{"formula": "MnFeAs", "sg": "F-43m", "case": "(110) surface, 9.6 Å film", "xc": "r²SCAN", "remark": "doubtful", "density of states N(E) averaged over approximately EF ± 0.2 eV [states/eV per atom]": 0.526, "spin polarisation near the Fermi level [%]": 30.75, "max. atomic spin moment ms [μ_B]": 4.035}
{"formula": "Sc5PdNi4", "sg": "P4/mmm", "xc": "r²SCAN", "density of states N(E) averaged over approximately EF ± 0.2 eV [states/eV per atom]": 0.644}
{"formula": "LaY2ScIn4", "sg": "R-3m", "xc": "GGA-PBEsol", "density of states N(E) averaged over approximately EF ± 0.2 eV [states/eV per atom]": 0.628, "GH [GPa]": 22.10, "VRH Young's modulus [GPa]": 59.22, "elastic tensor component C11 [GPa]": 113.4, "elastic tensor component C12 [GPa]": 44.81, "elastic tensor component C13 [GPa]": 28.90}
{"formula": "(110) ordered IrIn0.5Ga0.5 surface", "sg": "P4/mmm", "case": "12.6 Å film", "xc": "r²SCAN", "density of states N(E) averaged over approximately EF ± 0.2 eV [states/eV per atom]": 0.492}
{"formula": "BaPt4Al4", "case": "(101) film, about 8 Å thick (on the ordered crystal's own axes), with Zn for the outermost Al", "xc": "DFT-LDA", "remark": "doubtful", "density of states N(E) averaged over approximately EF ± 0.2 eV [states/eV per atom]": 0.501}
{"formula": "(101) Y2NiAl4Si2 surface", "sg": "I4/mmm", "case": "8.0 Å film", "xc": "GGA-PBEsol", "remark": "doubtful", "density of states N(E) averaged over approximately EF ± 0.2 eV [states/eV per atom]": 0.529}
{"formula": "ScPt", "case": "film, in (110) orientation,, about 14 Å thick, with Ni for the outermost Pt", "xc": "HSE", "density of states N(E) averaged over approximately EF ± 0.2 eV [states/eV per atom]": 0.501}
{"formula": "CoTe", "sg": "P4/nmm", "case": "free-standing 2D crystal, 1 layer", "xc": "r²SCAN", "density of states N(E) averaged over approximately EF ± 0.2 eV [states/eV per atom]": 1.163}
{"formula": "(100) LaCoSb2 surface", "sg": "P4/nmm", "case": "6.5 Å film", "xc": "GGA-PBEsol", "remark": "doubtful", "density of states N(E) averaged over approximately EF ± 0.2 eV [states/eV per atom]": 0.756, "spin polarisation near the Fermi level [%]": 2.86}
{"formula": "(10-10) MgHf2Ni4Al surface", "sg": "P-3m1", "case": "7.1 Å film", "xc": "r²SCAN", "density of states N(E) averaged over approximately EF ± 0.2 eV [states/eV per atom]": 0.558}
{"formula": "(10-10) FeNi2 surface", "sg": "P-62m", "case": "5.9 Å film", "xc": "GGA-PBEsol", "density of states N(E) averaged over approximately EF ± 0.2 eV [states/eV per atom]": 1.059, "spin polarisation near the Fermi level [%]": -66.43, "max. atomic spin moment ms [μ_B]": 2.835}
{"formula": "(110) LiBa2RuO6 surface", "sg": "Fm-3m", "case": "8.5 Å film", "xc": "GGA-PBEsol", "density of states N(E) averaged over approximately EF ± 0.2 eV [states/eV per atom]": 0.478, "spin polarisation near the Fermi level [%]": 1.32, "max. atomic spin moment ms [μ_B]": 0.668}
{"formula": "(11-20) BaSrPd2P2 surface", "sg": "P-3m1", "case": "6.2 Å film", "xc": "WC", "density of states N(E) averaged over approximately EF ± 0.2 eV [states/eV per atom]": 0.859}
{"formula": "W5RuPt4", "sg": "P4/mmm", "xc": "r2SCAN+SOC", "density of states N(E) averaged over approximately EF ± 0.2 eV [states/eV per atom]": 0.575}
{"formula": "RuRh3", "case": "film, in (100) orientation,, about 8 Å thick, with Os for the outermost Ru", "xc": "r²SCAN", "density of states N(E) averaged over approximately EF ± 0.2 eV [states/eV per atom]": 1.520}
{"formula": "(10-10) Ni2AuCuSn4 surface", "sg": "P-3m1", "case": "7.0 Å film", "xc": "GAM", "density of states N(E) averaged over approximately EF ± 0.2 eV [states/eV per atom]": 0.615}
{"formula": "HfZr2C3", "sg": "P-3m1", "case": "(10-10) surface, 8.5 Å film", "xc": "r²SCAN", "density of states N(E) averaged over approximately EF ± 0.2 eV [states/eV per atom]": 0.533}
{"formula": "ZrNb2Mo", "sg": "P4/mmm", "xc": "HSE", "density of states N(E) averaged over approximately EF ± 0.2 eV [states/eV per atom]": 0.932, "average band velocity magnitude at EF [10⁵ m/s]": 5.050}
{"formula": "YbZn2As2", "sg": "P-3m1", "xc": "r2SCAN+SOC", "density of states N(E) averaged over approximately EF ± 0.2 eV [states/eV per atom]": 2.673}
{"formula": "Co2PtNi", "sg": "I4/mmm", "xc": "HSE", "density of states N(E) averaged over approximately EF ± 0.2 eV [states/eV per atom]": 0.429, "spin polarisation near the Fermi level [%]": -51.70, "max. atomic spin moment ms [μ_B]": 2.233}
{"formula": "Rh2WO6", "sg": "P42/mnm", "case": "(001) surface, 4.5 Å film", "xc": "GGA-PBEsol", "density of states N(E) averaged over approximately EF ± 0.2 eV [states/eV per atom]": 0.965}
{"formula": "Cr2C", "sg": "R-3m", "xc": "HSE", "density of states N(E) averaged over approximately EF ± 0.2 eV [states/eV per atom]": 0.543, "average band velocity magnitude at EF [10⁵ m/s]": 4.236}
{"formula": "(001) CoNi5 surface", "sg": "P2/m", "case": "18.0 Å film", "xc": "r²SCAN", "density of states N(E) averaged over approximately EF ± 0.2 eV [states/eV per atom]": 1.050, "spin polarisation near the Fermi level [%]": -72.43, "max. atomic spin moment ms [μ_B]": 1.916}
{"formula": "(110) Mn2Fe3Pt2Ni3 surface", "sg": "P4mm", "case": "3.7 Å film", "xc": "HSE", "remark": "not the ground state", "density of states N(E) averaged over approximately EF ± 0.2 eV [states/eV per atom]": 0.212, "max. atomic spin moment ms [μ_B]": 4.528}